Computed values

| Crystal | Symmetry | System | Functional | Remark | Result |
|---|---|---|---|---|---|
| Zn2Sc2O5 (10-10) surface | P-3m1, no. 164 | 11.0 Å thick film | r2SCAN+D3(BJ)-ATM | - | E_vac − E_VBM 5.9 eV |
| RhTa2C | R-3m, no. 166 | - | HSE06 | - | D(E) averaged from about 0.4 eV below to about 0.4 eV above E_F 0.380 states/eV per atom |
| MoWZrN2 | Cc, no. 9 | neutral interstitial B atom (B(i)), 30-atom simulation cell, with respect to the elemental phases | PBEsol | - | formation energy 0.5 eV |
| SnZnAg2S2Te2 | Fmm2, no. 42 | neutral interstitial Ne atom (Ne(i)), 32-atom supercell | N12 | - | theoretical occupied-unoccupied gap 0.000 eV |
| Pt3Ti3GeSi2 | Imm2, no. 44 | neutral Ti-site vacancy (V(Ti)) (site 1 of 2), 36-atom simulation cell, with respect to the elemental phases | SevenNet-l3i5 (machine-learned potential) | - | formation energy 2.9 eV |
| CrB-type YSi | Cmcm | - | LDA | - | D(E) averaged from about 0.4 eV below to about 0.4 eV above E_F 0.554 states/eV per atom |
| NiRuCa2Ge2 | P-4m2, no. 115 | Ir dopant on a Ru site (Ir(Ru)), 1 of 4 replaced | r2SCAN+rVV10 | - | D(E) averaged from about 0.4 eV below to about 0.4 eV above E_F 0.595 states/eV per atom |
| ordered Mg0.875Hg0.125S0.25Te0.75 | Pm, no. 6 | - | PET-OMat-S (machine-learned potential) | - | heat of formation -0.9 eV per atom |
| BiCa2Na3O6 | Fddd, no. 70 | - | OFR2 | doubtful: it includes the strain energy of another functional's geometry | heat of formation -2.0 eV per atom |
| TiNbMo5 | Fmm2 | (010) surface, 11.2 Å film | r2SCAN+SOC | doubtful: it includes the strain energy of another functional's geometry | surface formation energy 2.7 J/m2 |
| ordered In0.4Al0.6P0.8Sb0.2 (11-20) surface | R3m, no. 160 | 8.2 Å thick film | PBEsol | - | surface formation energy 0.7 J/m2 |
| Ni5Ti3 (110) surface | P4/mmm, no. 123 | 10.8 Å thick film | SevenNet-l3i5 (machine-learned potential) | - | surface formation energy 1.4 J/m2 |
| Cd7S3SeTe3 | R3m, no. 160 | neutral Te-site vacancy (V(Te)) (site 1 of 3), 42-atom simulation cell, with respect to the elemental phases | HSE06 | doubtful: it includes the strain energy of another functional's geometry | formation energy 2.4 eV |
| Pt3NiO8 | P-3m1, no. 164 | - | r2SCAN | doubtful: it includes the strain energy of another functional's geometry | heat of formation -0.6 eV per atom |
| ordered In0.2Al0.8As0.2Sb0.8 | R3m, no. 160 | neutral Sb-site vacancy (V(Sb)) (site 2 of 4), 70-atom supercell | r2SCAN | doubtful | total magnetization of the cell 0.500 μ_B; maximum spin magnetic moment on a single atom 0.076 μ_B |
| Nb2Ta2CN3 | P-3m1, no. 164 | - | SevenNet-0 (machine-learned potential) | - | heat of formation -0.9 eV per atom |
| Mo2WTa | - | (010) slab, approximately 9 Å thick, indexed in the ordered unit cell, with Nb on the outermost Mo sites | PBEsol | - | average nearest-neighbor distance 2.707 Å; distance between the outermost atomic planes 6.749 Å; separation between a replacement atom and the closest atom in the rest of the thin film 2.685 Å |
| Ga9Zn2Ca3 | C2/m, no. 12 | Ta dopant on a Ca site (Ta(Ca)) (12-fold site), 1 of 6 replaced | r2SCAN+SOC | doubtful: it includes the strain energy of another functional's geometry | substitutional energy 3.3 eV |
| NiPd2RuGe2 | P4_2/nmc, no. 137 | - | PBEsol | - | D(E) averaged from about 0.4 eV below to about 0.4 eV above E_F 0.780 states/eV per atom; shear modulus (VRH average) 41.99 GPa; Young's modulus (Voigt–Reuss–Hill average) 117.2 GPa; second-order elastic constant C11 210.9 GPa; second-order elastic constant C12 161.2 GPa; second-order elastic constant C13 163.8 GPa |
| In2Pd9Sb | P4/mmm, no. 123 | Zn dopant on an In site (Zn(In)), 1 of 8 replaced | PBEsol | - | substitutional energy 0.7 eV |
| MoSi2-type PdTi2 | I4/mmm, no. 139 | Au dopant on a Ti site (Au(Ti)), 1 of 18 replaced | BEEF-vdW | - | D(E) averaged from about 0.4 eV below to about 0.4 eV above E_F 0.969 states/eV per atom |
| ordered Ga0.8Al0.2P0.4Sb0.6 | Cm, no. 8 | - | r2SCAN | - | theoretical occupied-unoccupied gap 0.000 eV |
| Pd4Pt3Hf | C2/m, no. 12 | - | r2SCAN | - | lattice constant a 16.20 Å; unit-cell edge length b 4.020 Å; c-axis lattice parameter 3.938 Å |
| SnBa5S6 (010) surface | C2/m, no. 12 | 13.3 Å thick film | HSE06 | - | theoretical direct gap E_g,dir 2.593 eV |